In₂GaP₂Sb (#44), (010) facet, 18.8 Å slab; PBEsol; ionization potential 4.62 eV
V₂Co₂RhPt (#6); r2SCAN; volume 12.5 Å³/atom
HfV2H4 (I41/a); PBEsol+DMFT; largest lasting moment of a d shell in the paramagnet 0.251 μB; largest instantaneous moment of a d shell 1.880 μB
MoSi₂C₃ (#186); PBEsol; density of states within about 0.4 eV of the Fermi level 0.308 states/eV per atom
SrZnSb2 (P4/nmm), Ca substituting for Sr, 1 in 8; r²SCAN+SOC (remark: doubtful); density of states within about 0.4 eV of the Fermi level 0.146 states/eV per atom
Hf₄InC₂Sb (#187); r²SCAN+SOC; density of states within about 0.2 eV of the Fermi level 0.334 states/eV per atom
ordered Hg₀.₈Zn₀.₂Se₀.₄Te₀.₆ (#44), (100) facet, 8.9 Å slab; r²SCAN+D3(BJ); electron affinity 4.44 eV
AuCu₅Sn₅Bi (#1), Cu(Sn)⁰ (site 2 of 5), 24-atom host supercell; PBEsol; density of states within about 0.4 eV of the Fermi level 0.362 states/eV per atom
CaBi₂F₈ (#139), (101) facet, 10.0 Å slab; WC (remark: doubtful: it includes the strain energy of another functional's geometry); surface energy 0.55 J/m2
Mg₈SbAs₃N₂ (#38); vdW-DF3-opt2 (remark: doubtful: it includes the strain energy of another functional's geometry); energy of mixing from Mg4Sb2N and Mg4As2N in the I4/mmm structure 11.14 meV/atom
UPt2Si2 (Fmmm), Lu substituting for U, 1 in 6; BEEF-vdW (remark: doubtful: it includes the strain energy of another functional's geometry); substitution energy -0.65 eV
Sr₈N₄O (#216), (001) facet, 5.4 Å slab; r2SCAN; surface energy 0.43 J/m2
Mg₇Sb (#187), Cd(Mg) (site 2 of 3), 1-in-42 replacement; PET-MAD-S 1.6 (machine-learned potential); substitution energy -0.08 eV
Y3Sc2InN6 (P-3m1), neutral N interstitial, 36-atom cell, from the pure elements; SevenNet-0 (machine-learned potential); formation energy 2.15 eV
MnFe3Ni2 (P4mm), (110) surface, 8.0 Å film; PBEsol; work function 4.75 eV
Cd₂ZnSeTe₂ (#36), (010) facet, 3.8 Å slab; r²SCAN+SOC (remark: doubtful: it includes the strain energy of another functional's geometry); surface energy 0.24 J/m2